Computed values

zinc- and zirconium-codoped wurtzite AlN, with 8.33% and 8.33% of cation sites occupied, respectively, σ = 0, Al$_{40}$Zn$_{4}$Zr$_{4}$N$_{48}$ SQS (one configuration), homogeneous P reversal, wurtzite → h-BN-like → inverted wurtzite by r2SCAN+rVV10 (remark: this method missed its lab check; real films switch at far lower fields) → forward intrinsic coercive field (maximum-slope estimate from the switching path) 24.7 MV/cm, intrinsic coercive field from max. dE/dP along the path, backward switching 24.6 MV/cm
Mn-doped polar orthorhombic Hf$_{0.5}$Zr$_{0.5}$O$_{2}$ (Pca2₁) with Mn on 3.12% of cation sites and charge-compensating vacancies on 1.56% of O sites, zero stress, single Zr$_{16}$Hf$_{15}$MnO$_{63}$ SQS, homogeneous polarization switching via Pbcm, O ions crossing the cation planes by LDA (remark: the same calculation in r2SCAN+rVV10 missed its lab check; real films switch at far lower fields) → forward intrinsic coercive field (maximum-slope estimate from the switching path) 15.9 MV/cm, intrinsic coercive field from max. dE/dP along the path, backward switching 15.9 MV/cm
polar orthorhombic (Pca21) ZrO2 with Y on 6.25% of the cation sites, Ce on 3.12% of the cation sites and compensating vacancies on 1.56% of the O sites, stress-free, one quasi-random Zr29Y2CeO63 cell, uniform polarization reversal with oxygen crossing the cation planes, through Pbcm by PBEsol (remark: the same calculation in r2SCAN+rVV10 missed its lab check; real films switch at far lower fields) → forward intrinsic coercive field (maximum-slope estimate from the switching path) 14.3 MV/cm, intrinsic coercive field from max. dE/dP along the path, backward switching 16.6 MV/cm
wurtzite AlN doped with 16.7% Sc on the cation sites, (0001) film, +1% biaxial strain, Al$_{40}$Sc$_{8}$N$_{48}$ SQS cell, homogeneous polarization switching via the h-BN-like structure by LDA (remark: the same calculation in r2SCAN+rVV10 missed its lab check; real films switch at far lower fields) → forward intrinsic coercive field (maximum-slope estimate from the switching path) 23.1 MV/cm, intrinsic coercive field from max. dE/dP along the path, backward switching 23.1 MV/cm
Y:ZrO$_{2}$ (polar Pca2_1, 12.5% cation substitution, dopants clustered on adjacent sites, compensating vacancies on 3.12% of O sites), mechanically free Zr$_{28}$Y$_{4}$O$_{62}$ cell, single-domain switching by way of Pbcm, oxygen traversing the cation layers by PBEsol (remark: the same calculation in r2SCAN+rVV10 missed its lab check; the polar phase is strongly distorted; real films switch at far lower fields) → forward intrinsic coercive field (maximum-slope estimate from the switching path) 18.0 MV/cm, intrinsic coercive field from max. dE/dP along the path, backward switching 29.0 MV/cm
ZrO$_{2}$:(Y,F) in the polar Pca2₁ phase, 6.25% cation-site Y and 3.12% anion-site F, σ = 0, Zr$_{30}$Y$_{2}$O$_{62}$F$_{2}$ SQS (one configuration), homogeneous P reversal through P4_2/nmc by r2SCAN+rVV10 (remark: this method missed its lab check; real films switch at far lower fields) → forward intrinsic coercive field (maximum-slope estimate from the switching path) 10.0 MV/cm, intrinsic coercive field from max. dE/dP along the path, backward switching 9.1 MV/cm
polar orthorhombic (Pca21) HfO$_{2}$ with Si on 6.25% of the cation sites, (111) epitaxial film, biaxial strain of -2%, alloy modelled by one Hf$_{30}$Si$_{2}$O$_{64}$ SQS, spatially uniform switching where the spacer layers turn polar and the polar layers turn into spacers by PBEsol (remark: the same calculation in r2SCAN+rVV10 missed its lab check; another path to the same state is lower; real films switch at far lower fields) → forward intrinsic coercive field (maximum-slope estimate from the switching path) 6.7 MV/cm, intrinsic coercive field from max. dE/dP along the path, backward switching 6.5 MV/cm
wurtzite GaN doped with 8.33% Gd on the cation sites, (0001) film, +3% biaxial strain, Ga$_{44}$Gd$_{4}$N$_{48}$ SQS cell, homogeneous polarization switching via the h-BN-like structure by r2SCAN+rVV10 (remark: this method missed its lab check; real films switch at far lower fields) → forward intrinsic coercive field (maximum-slope estimate from the switching path) 31.3 MV/cm, intrinsic coercive field from max. dE/dP along the path, backward switching 31.3 MV/cm
polar orthorhombic (Pca21) HfO2 with La on 6.25% of the cation sites and F on 3.12% of the anion sites, stress-free, one quasi-random Hf30La2O62F2 cell, uniform polarization reversal with the polar and spacer layers swapping roles by PBEsol (remark: the same calculation in r2SCAN+rVV10 missed its lab check; real films switch at far lower fields) → forward intrinsic coercive field (maximum-slope estimate from the switching path) 13.7 MV/cm, intrinsic coercive field from max. dE/dP along the path, backward switching 9.1 MV/cm
polar orthorhombic (Pca21) ZrO$_{2}$ with Ce on 18.8% of the cation sites, zero external stress, one special quasi-random Zr$_{26}$Ce$_{6}$O$_{64}$ cell, domain-wall-free switching with interchange of the spacer and polar layers by r2SCAN+rVV10 (remark: this method missed its lab check; real films switch at far lower fields) → forward intrinsic coercive field (maximum-slope estimate from the switching path) 5.4 MV/cm, intrinsic coercive field from max. dE/dP along the path, backward switching 4.5 MV/cm
wurtzite ZnO with Mg on 16.7% of the cation sites, (0001) film at +2% biaxial strain, one quasi-random Zn40Mg8O48 cell, uniform polarization reversal through the layered hexagonal structure by r2SCAN (remark: the same calculation in r2SCAN+rVV10 missed its lab check; real films switch at far lower fields) → forward intrinsic coercive field (maximum-slope estimate from the switching path) 16.7 MV/cm, intrinsic coercive field from max. dE/dP along the path, backward switching 16.7 MV/cm
zinc- and zirconium-codoped wurtzite AlN, with 12.5% and 12.5% of cation sites occupied, respectively, σ = 0, Al$_{36}$Zn$_{6}$Zr$_{6}$N$_{48}$ SQS (one configuration), homogeneous P reversal, wurtzite → h-BN-like → inverted wurtzite by r2SCAN (remark: the same calculation in r2SCAN+rVV10 missed its lab check; real films switch at far lower fields) → forward intrinsic coercive field (maximum-slope estimate from the switching path) 22.7 MV/cm, intrinsic coercive field from max. dE/dP along the path, backward switching 22.9 MV/cm
Pb-doped polar orthorhombic HfO$_{2}$ (Pca2₁) with Pb on 6.25% of cation sites and charge-compensating vacancies on 3.12% of O sites, σ = 0, Hf$_{30}$Pb$_{2}$O$_{62}$ SQS (one configuration), homogeneous P reversal through P4_2/nmc by r2SCAN (remark: the same calculation in r2SCAN+rVV10 missed its lab check; the tetragonal structure is distorted; real films switch at far lower fields) → forward intrinsic coercive field (maximum-slope estimate from the switching path) 20.9 MV/cm, intrinsic coercive field from max. dE/dP along the path, backward switching 13.9 MV/cm
Zn-doped polar orthorhombic ZrO$_{2}$ (Pca2₁) with Zn on 6.25% of cation sites and charge-compensating vacancies on 3.12% of O sites, zero external stress, one special quasi-random Zr$_{30}$Zn$_{2}$O$_{62}$ cell, domain-wall-free switching with interchange of the spacer and polar layers by PBEsol (remark: the same calculation in r2SCAN+rVV10 missed its lab check; real films switch at far lower fields) → forward intrinsic coercive field (maximum-slope estimate from the switching path) 6.5 MV/cm, intrinsic coercive field from max. dE/dP along the path, backward switching 2.2 MV/cm
polar orthorhombic (Pca21) HfO2 with Lu on 3.12% of the cation sites and Ta on 3.12% of the cation sites, stress-free, one quasi-random Hf30LuTaO64 cell, uniform polarization reversal with the polar and spacer layers swapping roles by LDA (remark: the same calculation in r2SCAN+rVV10 missed its lab check; another path to the same state is lower; real films switch at far lower fields) → forward intrinsic coercive field (maximum-slope estimate from the switching path) 20.7 MV/cm, intrinsic coercive field from max. dE/dP along the path, backward switching 20.9 MV/cm
wurtzite AlN, (0001) film at 0% biaxial strain, uniform polarization reversal through the layered hexagonal structure by PBEsol (remark: the same calculation in r2SCAN+rVV10 missed its lab check; real films switch at far lower fields) → forward intrinsic coercive field (maximum-slope estimate from the switching path) 36.5 MV/cm, intrinsic coercive field from max. dE/dP along the path, backward switching 36.7 MV/cm